* zinc-blende CdTe (F-43m), Na on Cd's site next to a vacancy of Cd, charge -1: r2SCAN (remark: such values missed their lab check, which had only other elements) initial-state Te 3d core-level binding energy shift relative to the pristine crystal for an atom 2.5 Å from the defect center 0.32 eV, initial-state chemical shift of the Te 3d binding energy with respect to the defect-free host, averaged over 4 atoms located 3.4 Å from the center of the defect -0.72 eV, initial-state chemical shift of the Cd 3d binding energy with respect to the defect-free host, averaged over 2 atoms located 3.9 Å from the center of the defect -0.44 eV, initial-state Te 3d core-level binding energy shift relative to the pristine crystal for an atom 4.2 Å from the defect center 0.41 eV, initial-state Te 3d core-level binding energy shift relative to the pristine crystal for an atom 4.5 Å from the defect center -0.37 eV, initial-state Te 3d core-level binding energy shift relative to the pristine crystal for an atom 4.7 Å from the defect center -0.70 eV